DFT results

Sc single atom on pristine GaS monolayer, free-standing
functional: rev-vdW-DF2 on r2SCAN+rVV10 geometries
remark: the same calculation in r2SCAN+rVV10 missed its lab check; the highest hop lies on one face, not in the crossing
energy of the transition state for crossing the sheet, with the free atom as zero: -1.04 eV

interstitial H in amorphous In-Ga-Zn oxide (In:Ga:Zn = 3:1:2), 168-atom sample no. 2, Fermi level at the conduction band minimum, against ½H2
functional: r2SCAN meta-GGA
remark: a learned potential made the glass; not checked against measurements
lowest defect formation energy over all sites, charge state +1: -1.71 eV
minimum E_form over sites (q = -1, non-hydride structures omitted at q = -1): 0.77 eV

gas-phase reaction W(CO)5(CNMe) → W(CO)5 + CNMe, CNMe: methyl isocyanide
functional: a collision-limit estimate on ωB97M(2)//PBE0-D3(BJ)
remark: not checked against measurements
log10 of an upper bound on the high-pressure rate constant in s⁻¹ at 200 °C: -5.7
log10 of an upper bound on the high-pressure rate constant in s⁻¹ at 300 °C: -1.5
log10 of an upper bound on the high-pressure rate constant in s⁻¹ at 400 °C: 1.5

Mo–O bond cleavage in MoO2(OH)-OMoO2OH (a cluster model of MoO3) by H2PO4⁻ in aqueous solution, 1 M etchant, 3 more waters treated explicitly, bond from the metal to the incoming group forms first
functional: ωB97M-V/C-PCM//B3LYP-D4
remark: this method missed its lab check; includes the metal's uptake of water; the metal may hold too few waters; forms with a further bridge, which can be much lower, were left out
Gibbs free energy of association of the separated reactants into the reactant complex at 25 °C: -45.4 kJ mol⁻¹
ΔG‡(TS1) vs. separated reactants (Mo–O formation + H transfer, 25 °C): -55.9 kJ mol⁻¹
Gibbs free energy of the intermediate (bond intact, new non-water ligand on the metal) relative to the separated reactants at 25 °C: -68.2 kJ mol⁻¹
free energy of the product complex with respect to the isolated reactants at 25 °C: -43.1 kJ mol⁻¹

the reactant complex of the gas-phase oxidative addition PtCl2(CO) + Si2H6 → Pt(SiH3)2Cl2(CO), singlet
functional: ωB97M-V//ωB97X-D3(BJ)
remark: not checked against measurements
enthalpy relative to the separated reactants at 298 K: -137.7 kJ mol⁻¹

amorphous InGaZnO4 of low density (4.75 g/cm³), O atom (bonded to 2 In and 1 Zn at 1.92 to 2.18 Å), defect-free, quenched sample 6
functional: HSE06 on r2SCAN geometries
remark: such values missed their lab check; a learned potential made the glass
¹⁷O QCC (C_Q): 4.20 MHz

silicon carbide (SiC) (P63mc), N on C's site at the Si core of the basal 30° Shockley partial, 4H polytype, Burgers vector 1/3⟨1-100⟩, line along ⟨11-20⟩, glide plane (0001), core structure: glide set, with its core atoms paired along the line, one defect per 12.3 Å of line
functional: dielectric-dependent r2SCAN hybrid on r2SCAN geometries
remark: the same calculation in r2SCAN missed its lab check in Si
defect–dislocation binding energy for q = +1, positive for attraction: 0.26 eV

SrTiO3 (perovskite, 4 f.u.) with 1 La-for-Sr and 1 Li-for-Sr substitutions, zero-stress geometry with Cm symmetry, lowest-energy atomic arrangement found, axes chosen so that apc ≤ bpc ≤ cpc
functional: DFT-LDA
remark: not checked against measurements; omits the quantum motion that keeps real SrTiO3 non-polar; includes local shifts around the defects
average polar displacement of Ti along a: 0.000 Å
b component of the average Ti polar displacement: 0.106 Å
avg. Ti polar shift ∥ c: 0.115 Å

gallium nitride (GaN), Cu_i center, net charge +1 per defect, number density 1 x 10^20/cm^3, scattering by free charge carriers excluded
functional: r2SCAN + T-matrix and Boltzmann transport
remark: this method missed its lab check on dopants that give free carriers; the defect's scattering is probably a little low
average rate of phonon scattering by defects at 1 THz: 0.083 ns⁻¹
average rate of phonon scattering by defects at 1.5 THz: 0.60 ns⁻¹
average rate of phonon scattering by defects at 2 THz: 3.6 ns⁻¹
average rate of phonon scattering by defects at 3 THz: 67 ns⁻¹
average rate of phonon scattering by defects at 4 THz: 81 ns⁻¹
average rate of phonon scattering by defects at 6 THz: 82 ns⁻¹

Si(100)-(2×1), with one NH2 and one H on each dimer, and every NH2 on the same side of the row, recoil ejection of H from the surface, H knocked outward at 0° to the surface normal, no atom higher, 1 H-N bond to the substrate, 1.18 nm² supercell at 0 K
functional: HSE06 on r2SCAN geometries
remark: the same calculation in r2SCAN missed its lab check on differences between elements' cohesive energies
energy cost of removing a neutral hydrogen atom with all atomic positions fixed: 4.78 eV

O(2×2)/Ru(0001) surface with hcp-site O at 1/4 ML coverage, C atom (bonded to H, O and C, and to Ru of the surface) of intact adsorbed benzaldehyde, coverage 0.99 × 10¹⁴ cm⁻²
functional: PBEsol ΔSCF on r2SCAN+rVV10 geometries
remark: its lab check passed, but had no case like this; a bond of the surface opens
EB(C 1s) (EF = 0, calibrated to one experimental line): 285.28 eV

gaseous MoF2(OH)3
functional: PBE0-D3(BJ)
dipole moment: 1.27 D
highest occupied molecular orbital (HOMO) energy: -7.17 eV
calculated energy difference between the LUMO and the HOMO: 3.82 eV
ZPVE: 123.5 kJ mol⁻¹
standard entropy S° at 298 K: 377 J/(mol K)
strongest IR band position (harmonic): 714 cm^-1

monoclinic ZrO2 (P21/c), interstitial Ge, in the lowest form on its migration path
functional: r2SCAN meta-GGA
remark: a rival form or path lies close; an unsure charge correction; not checked against measurements
defect relaxation volume in charge state +4 at EF = E_VBM: 10.5 Å3
trace of the relaxation volume tensor for q = +4, EF at the CBM: 11.0 Å3

LaAl2 (Fd-3m), La on Al's site paired with interstitial Al, most stable configuration found
functional: r2SCAN + dilute-defect thermodynamics
remark: not checked against measurements
apparent activation energy of defect formation at 300 °C in the perfectly stoichiometric compound: 4.25 eV
effective formation energy at 300 °C with 0.2 at.% excess Al: 5.41 eV
effective formation energy at 300 °C with 0.2 at.% excess La: 2.86 eV

gas-phase ion-pair formation e⁻ + Ru(CO)4(thf) → Ru(CO)4⁻ + THF⁺ + e⁻, thf: tetrahydrofuran
functional: PBE0-D3(BJ)//ωB97X-D3(BJ)
remark: not checked against measurements
thermodynamic threshold (T = 0 K): 7.73 eV

amorphous SiO2 with 4.1 OH groups per square nanometer, reaction O-H* + SiH3(NMe2) → O-SiH3* + HNMe2 (first ligand exchange), periodic surface cell, 1.45 nm²
functional: transition-state theory on rev-vdW-DF2//r2SCAN+rVV10
remark: r2SCAN+rVV10 missed its lab check on barriers; a lower path may exist; one patch of a glass that a learned potential made; the products lie above the transition state
base-10 logarithm of the per-site rate (s⁻¹, per free site) of barrier crossing from the gas at 1 Torr and 400 °C: 4.1
log10 of the rate constant in s⁻¹ from the adsorbed state at 100 °C: 10.3
log10 of the rate constant in s⁻¹ from the adsorbed state at 200 °C: 10.6
log10 of the rate constant in s⁻¹ from the adsorbed state at 300 °C: 10.8
log10 of the rate constant in s⁻¹ from the adsorbed state at 400 °C: 10.9